one F atom replacing one O atom in a-InGaZnO$_4$, O site with Ga–O = 1.83 Å and In–O = 2.11, 2.18, 2.27 Å before defect formation
functional: r2SCAN
remark: a learned potential made the glass; not checked against measurements; one site in one model
reaction energy E$_r$ for occupying the vacant O site from ½F$_2$ (charge state going from 0 to +1, electron chemical potential at the CBM, negative if downhill): -4.86 eV
reaction energy E$_r$ for occupying the vacant O site from ½F$_2$ (charge state going from +2 to +1, electron chemical potential at the CBM, negative if downhill): -4.98 eV